BaSrO2 in P4mm
functional: r2SCAN meta-GGA
weighted surface energy of the Wulff shape: 0.36 J/m^2
surface area fraction of the dominant form on the equilibrium crystal shape: 56 %
flatness of the minimum-surface-energy crystal shape: 1.55
elongation of the Wulff shape: 1
ECS sphericity: 0.79
E_f of a 5 nm nanoparticle: -2.767 eV/atom

triclinic yttrium magnesium gallium oxide (Y10Mg11Ga12O44) in P-1
functional: r2SCAN meta-GGA
volume: 12.1 Å^3/atom

Cs2Pb2S3 in I213
functional: r2SCAN meta-GGA
net magnetization: 0.00 Bohr magnetons per atom

GeHMe2(N1CCCC1), 210 °C
functional: B3LYP-D3(BJ) energies with OrbMol vibrations in transition-state theory
base-10 logarithm of the selectivity for oxide: 8.56

UAsTe in P4/nmm
functional: r2SCAN meta-GGA
density: 9.29 g/cm^3
ΔE vs. competing phases: 8 meV atom⁻¹
atomisation energy per atom: 4.54 eV/atom
density of states at the Fermi energy: 0.78 per eV per atom
measured: UAsTe (UGeTe type, I4/mmm): density = 9.836 g/cm³ (X-ray diffraction)

fluorite CdF2 in Fm-3m
functional: HSE06 hybrid DFT
computed VBM–CBM gap: 5.21 eV
measured: band gap = 8.0 eV (approximate)

tetragonal potassium palladium germanide (KPdGe) in P4/nmm
functional: r2SCAN meta-GGA
volume: 25.4 Å^3/atom

B1 thorium monocarbide
functional: DFT (PBEsol)
E_f: -0.26 eV/atom
measured: formation enthalpy = -29.6 kcal/mol (single crystal, 298 K)